Calculated properties

[r2SCAN molecular dynamics] GaN (space group P63mc), recoiling N atom, wurtzite structure, bonded to 4 Ga, 192-atom cell at 0 K, kicked along [-0.37 1 -0.63 0.32], 20° from pointing at a bonded neighbour, on a line that passes 0.7 Å from the Ga atom 1.8 Å ahead (remark: not checked against measurements; may depend on the k-points and the cell's size; from the kinematics of one head-on collision with a free atom): minimum hydrogen ion kinetic energy to reach the recoil threshold for any stable defect = 113 eV, minimum helium ion kinetic energy to reach the recoil threshold for any stable defect = 41.1 eV, minimum boron ion kinetic energy to reach the recoil threshold for any stable defect = 28.9 eV, minimum fluorine ion kinetic energy to reach the recoil threshold for any stable defect = 29.1 eV, minimum argon ion kinetic energy to reach the recoil threshold for any stable defect = 36.9 eV, minimum arsenic ion kinetic energy to reach the recoil threshold for any stable defect = 53.5 eV
[optB88-vdW//rev-vdW-DF2] the reaction SiH4* → SiH3* + H* on Ru/Si-terminated CsCl-type RuSi(110) precovered with 14.4 Si per nm², 0.97 nm² cell (remark: the same calculation in rev-vdW-DF2 missed its lab check on clean surfaces' barriers; the surface itself rearranges): Ea from the adsorbed reactant = 0.92 eV, Ea of the reverse step, with the products adsorbed apart as the reference = 1.48 eV, apparent activation barrier, referenced to the gas-phase reactant = 0.65 eV
[ωB97M-V/C-PCM//B3LYP-D4] the aqueous cleavage of the Al-N bond of AlF2(H2O)-NHAl(OH)2(H2O) (a cluster model of AlN) by H3PO4, 3 further explicit waters, etchant at 1 mol/L, a path on which the metal first binds the new group (remark: this method missed its lab check; no saddle was found, so a constrained structure stands in for it; includes the metal's uptake of water; the metal may hold too few waters; forms with a further bridge, which can be much lower, were left out): ΔG of TS2 vs. separated reactants (Al–N cleavage, 25 °C) = -10.3 kJ mol⁻¹
[PBE0-D3(BJ)] gas-phase reaction AlH2(SiH3) → AlH + SiH4 (remark: not checked against measurements): entropy change from reactants to transition state at 298 K and 1 bar, one step = -13 J/(mol K)
[r2SCAN+rVV10//rev-vdW-DF2] bond-breaking step that turns adsorbed CoH(PF3)2 into adsorbed Co(PF3)2 plus hydrogen adatom on Co/Si-terminated CoSi2(110) (remark: this method puts whole depositions too far uphill): ΔE_rxn (species adsorbed separately) = 0.06 eV
[r2SCAN] non-crystalline In-Zn oxide of metal composition In:Zn = 1:3, In atom (bonded to 6 O at 2.11 to 2.55 Å), defect-free, quenched sample 7 (remark: such values missed their lab check, which had only other elements; a learned potential made the glass): ¹¹⁵In C_Q = 307 MHz, quadrupolar asymmetry = 0.65
[r2SCAN] 3C-SiC (space group F-43m), Cl on C's site, charge +2, 1 unpaired electron: Cl off-site displacement Δr = 0.00 Å
[RPBE on rescaled r2SCAN geometries] VSi2 (space group P6_222, #180), V_Si–C complex, C next to 5 Si and 5 V (remark: not checked against measurements): interstitial C–vacancy binding energy without zero-point correction (positive = attractive) = 1.70 eV, zero-point-corrected vacancy binding energy E_bind of interstitial C (ZPE from r2SCAN, positive when binding is favorable) = 1.76 eV
[r2SCAN+rVV10//rev-vdW-DF2] AlI3 adsorbed on an aluminum-terminated Al3Ti(110) slab precovered with 10.0 chlorine atoms per nm², 1.4 nm² cell (remark: the same calculation in rev-vdW-DF2 missed its lab check on clean surfaces; the surface itself rearranges; an adsorbed state may be short-lived; it may split as it lands; the layer has a lower arrangement that the search missed; may include a further rebuilding of the surface; it binds differently on the clean surface): change in adsorbate binding energy from the clean surface (positive = weakened, negative = strengthened) = 1.51 eV
[RPBE//rev-vdW-DF2] CO2 adsorbed on Si-terminated tetragonal WSi2(112) precovered with 9.6 CO per nm², 1.24 nm² cell (remark: the same calculation in rev-vdW-DF2 missed its lab check on clean surfaces; the surface itself rearranges; the layer rearranges into a lower form than its reference; an adsorbed state may be short-lived; the layer has a lower arrangement that the search missed; the search may have missed a lower arrangement of the layer; may include a further rebuilding of the surface; the layer is metastable; it binds differently on the clean surface): change in adsorbate binding energy from the clean surface (positive = weakened, negative = strengthened) = 1.43 eV
[HISS + transition-state theory with a kT/h prefactor] near-interface Ge dangling bond with two Si and one Ge back-bonds at SiO2 on strain-relaxed Si0.5Ge0.5(001), 0.5 Å into the Si0.5Ge0.5 from interface 2, total charge +1, reaction: Ge-H → bare Ge + H in a nearby bond (remark: one path at one site in one model; the products have a lower arrangement; the same calculation in HSE06 missed its lab check): base-10 logarithm of the reverse rate constant (s⁻¹) including zero-point energy at 125 °C = 5.3, base-10 logarithm of the reverse rate constant (s⁻¹) including zero-point energy at 400 °C = 8.7
[ωB97M-V/SMD//B3LYP-D4] aqueous Si–H bond cleavage in SiF3-H by H2O with the assistance of NH3, 3 further explicit waters, etchant at 1 mol/L, associative path (remark: this method missed its lab check; the change with temperature is unreliable): Gibbs free energy of activation ΔG‡ at 80 °C for the greatest climb from the reactants or any previously reached minimum = 94.0 kJ mol⁻¹, lg(k/s⁻¹) per bond from Eyring theory at 80 °C and c(etchant) = 1 mol/L = -1.0
[r2SCAN+rVV10] trivalent silicon center bonded to two Si and one O near the interface of (001) silicon with a SiO2 interlayer capped by HfO2 (model 2), 0.5 Å into the Si from interface 1, the upper (001) face of Si against SiO2, total charge 0, reaction: Si• + HCl → Si-Cl + H (remark: one path at one site in one model; not checked against measurements): relative energy of the initial state (zero: separated neutral dangling bond and HCl gas molecule) = -0.47 eV, apparent reaction barrier measured from the isolated neutral dangling bond and gaseous HCl = 0.06 eV, final-state energy relative to the isolated neutral dangling bond and gas-phase HCl = -0.36 eV, ΔE_rxn (separated reactants → separated products) = -0.22 eV
[PBEsol + non-self-consistent spin-orbit coupling on rescaled r2SCAN geometries] Al2Au (space group Fm-3m, #225), isolated 1.49 nm thick (110) slab, 7 atomic layers, 300 K, current along [1-10] (remark: not checked against measurements): width-normalized ballistic conductance at ΔEF = -0.2 eV = 11.7 G₀/nm, width-normalized ballistic conductance at ΔEF = -0.1 eV = 11.9 G₀/nm, width-normalized ballistic conductance at ΔEF = +0.1 eV = 11.6 G₀/nm, width-normalized ballistic conductance at ΔEF = +0.2 eV = 11.0 G₀/nm
[LDA on r2SCAN+rVV10 geometries] Pca2_1 ZrO2 (100) slab in vacuum (6 cation layers), polar axis c, 1×2 cell, bare, doped with 1 Al for Zr and 1 F for O per 51 Å² cell, dopants in the second cation layer (remark: the same calculation in r2SCAN+rVV10 missed its lab check; the doped film is only metastable with the dopants in the middle): solute segregation energy E_segr from the film's mid-thickness (negative for favourable segregation) = -0.826 eV per Al
[PBEsol] tetragonal P42/nmc ZrO2 with Mg and Mo substituting 3.12% and 3.12% of the cations, respectively, stress-free, one quasi-random Zr30MgMoO64 cell (remark: the same calculation in r2SCAN+rVV10 missed its lab check): total energy relative to the ferroelectric orthorhombic phase (Pca21) = 10.5 meV per formula unit